Simulation summary

When a surface Hf atom (bonded to 6 O, and to O of the adsorbate; 1.8 Å below the adsorbate-free surface's top heavy atom) beside intact adsorbed CF3COOH on (-111)-oriented monoclinic HfO2 after surface hydroxylation (2.3 × 10¹⁴ terminal and 2.3 × 10¹⁴ bridging OH groups/cm²) (at a coverage of 0.76/nm²) is calculated with PBEsol ΔSCF on r²SCAN+rVV10 geometries (remark: its lab check passed, but had no case like this; at best metastable, as a reacted form is lower; a bond of the surface opens; less sure for a transition metal in a compound), the Hf 4f7/2 CLS relative to the substrate component is 0.18 eV.
We ran HSE06 ΔSCF on r²SCAN+rVV10 geometries on a Hf atom (in Cl3Hf; bonded to 3 Cl, and to 3 O of the surface) of the adsorbed product of the step O-H* + HfCl4 → O-HfCl3* + HCl on GaN(0001), with OH on three in four of the top Ga atoms and H2O on the rest (coverage 0.95 per nm²) (remark: not checked against measurements; the slab has an unscreened polarization field; the surface is metastable, as it has a lower form; the product may have lower forms; less sure for a transition metal in a compound) and found that its Hf 4f7/2 chemical shift referenced to the hafnium atom bonded to 4 Cl in the free HfCl4 molecule is -2.20 eV.
When a Hf atom (in HfI3; bonded to 3 I, and to 3 O of the surface) of reacted HfI4 (split into HfI3 (on Al and O) and I (on Al)) on bare (0001) surface of α-Al2O3 (at a coverage of 0.73/nm²) is calculated with r²SCAN ΔSCF on r²SCAN+rVV10 geometries (remark: not checked against measurements; other products may be lower; less sure, as electrons probably drifted into a level that the hole pulls down; less sure for a transition metal in a compound), the Hf 4f7/2 chemical shift referenced to the hafnium atom bonded to 4 I in the free HfI4 molecule is -0.50 eV and the Hf 4f7/2 final-state shift (screening part only) vs. Hf bonded to 4 I in HfI4(g) is -0.56 eV.
When a Hf atom (bonded to 4 I) of gaseous hafnium tetraiodide (HfI4) (free molecule) is calculated with HSE06 ΔSCF on r²SCAN+rVV10 geometries (remark: its lab check passed, but lacked some of these elements; less sure for a transition metal in a compound), the Hf 4f7/2 chemical shift referenced to the hafnium atom bonded to 4 Cl in the free HfCl4 molecule is -0.93 eV.
When a Hf atom (in C6H18HfN3; bonded to 3 N, and to 3 Ru of the surface) of the adsorbed product of the step Hf(NMe2)4 → Hf(NMe2)3* + NMe2* on bare Ru(0001) (coverage 0.99 per nm²) is calculated with r²SCAN ΔSCF on r²SCAN+rVV10 geometries (remark: not checked against measurements; the product may have lower forms; less sure for a transition metal in a compound), the core-level Hf 4f7/2 binding-energy shift (relative to Hf bonded to 4 N in gaseous Hf(NMe2)4, after adding the adsorbate-free surface's work function) is -0.26 eV, the initial-state part of the Hf 4f7/2 shift (relative to Hf bonded to 4 N in gaseous Hf(NMe2)4, after adding the adsorbate-free surface's work function) is 2.21 eV and the final-state (screening) part of the Hf 4f7/2 shift (relative to Hf bonded to 4 N in gaseous Hf(NMe2)4, after adding the adsorbate-free surface's work function) is -2.47 eV.
When a Hf atom (bonded to 4 O, and to O of the surface) of intact adsorbed Hf(OEt)4 on (101)-oriented α-cristobalite SiO2 with a single-silanol surface concentration of 4.9 × 10¹⁴ cm⁻² (at a coverage of 0.61/nm²) is calculated with r²SCAN ΔSCF on r²SCAN+rVV10 geometries (remark: not checked against measurements; at best metastable, as a reacted form is lower; less sure for a transition metal in a compound), the core-level Hf 4f7/2 binding-energy shift (relative to Hf bonded to 4 O in gaseous Hf(OEt)4) is 0.17 eV, the initial-state part of the Hf 4f7/2 shift (relative to Hf bonded to 4 O in gaseous Hf(OEt)4) is 0.77 eV and the final-state (screening) part of the Hf 4f7/2 shift (relative to Hf bonded to 4 O in gaseous Hf(OEt)4) is -0.60 eV.
When a Hf atom (bonded to 4 N, and to 3 Co of the surface) of intact adsorbed Hf(NEtMe)4 on uncovered (111) face of CoSi2 with a terminal silicon–cobalt–silicon trilayer (at a coverage of 0.91/nm²) is calculated with RPBE ΔSCF on r²SCAN+rVV10 geometries (remark: not checked against measurements; less sure for a transition metal in a compound), the core-level Hf 4f7/2 binding-energy shift (relative to Hf bonded to 4 N in gaseous Hf(NEtMe)4, after adding the adsorbate-free surface's work function) is 0.86 eV.
When a Hf atom (in HfI3; bonded to 3 I, and to 4 N of the surface) of the adsorbed product of the step N-H* + HfI4 → N-HfI3* + HI on β-Si3N4(0001) (6.0 NH2/nm², 6.0 NH/nm²) (at a coverage of 0.67/nm²) is calculated with r²SCAN ΔSCF on r²SCAN+rVV10 geometries (remark: not checked against measurements; the product may have lower forms; less sure for a transition metal in a compound), the Hf 4f7/2 chemical shift referenced to the hafnium atom bonded to 4 I in the free HfI4 molecule is -3.11 eV, the Hf 4f7/2 CLS in the initial-state approximation, relative to Hf bonded to 4 I in an isolated HfI4 molecule is -2.26 eV and the Hf 4f7/2 final-state shift (screening part only) vs. Hf bonded to 4 I in HfI4(g) is -0.85 eV.
We ran HSE06 ΔSCF on r²SCAN+rVV10 geometries on a Hf atom (in C6H18HfN3; bonded to 3 N, and to O of the surface) of the adsorbed product of the step O-H* + Hf(NMe2)4 → O-Hf(NMe2)3* + HNMe2 on GaAs(110), with one OH on each top Ga and one H on each top As (coverage 0.74 per nm²) (remark: not checked against measurements; the surface is metastable, as it has a lower form; the product may have lower forms; less sure for a transition metal in a compound) and found that its Hf 4f7/2 binding energy shift relative to Hf bonded to 4 N in gas-phase Hf(NMe2)4 is -0.34 eV.
We ran r²SCAN ΔSCF on r²SCAN+rVV10 geometries on a Hf atom (bonded to 4 N, and to 2 O of the surface) of intact adsorbed Hf(NMe2)4 on bare m-ZrO2(-111) surface (at a coverage of 0.75/nm²) (remark: not checked against measurements; less sure for a transition metal in a compound) and found that its Hf 4f7/2 binding energy shift relative to Hf bonded to 4 N in gas-phase Hf(NMe2)4 is 0.24 eV, its initial-state part of the Hf 4f7/2 shift (relative to Hf bonded to 4 N in gaseous Hf(NMe2)4) is 1.18 eV and its final-state (screening) part of the Hf 4f7/2 shift (relative to Hf bonded to 4 N in gaseous Hf(NMe2)4) is -0.94 eV.
We ran RPBE ΔSCF on r²SCAN+rVV10 geometries on a Hf atom (bonded to 3 N and 5 C, and to 2 O of the surface) of intact adsorbed HfCp(NMe2)3 on Mo(110), with half a layer of O in threefold hollows (2×1) (coverage 0.89 per nm²) (remark: not checked against measurements; at best metastable, as a reacted form is lower; less sure for a transition metal in a compound) and found that its core-level Hf 4f7/2 binding-energy shift (relative to Hf bonded to 3 N and 5 C in gaseous HfCp(NMe2)3, after adding the adsorbate-free surface's work function) is 0.88 eV.
When a Hf atom (bonded to 4 N) of gaseous tetrakis(ethylmethylamido)hafnium (Hf(NEtMe)4) (free molecule) is calculated with HSE06 ΔSCF on r²SCAN+rVV10 geometries (remark: its lab check passed, but lacked some of these elements; less sure for a transition metal in a compound), the Hf 4f7/2 chemical shift referenced to the hafnium atom bonded to 4 Cl in the free HfCl4 molecule is -4.14 eV.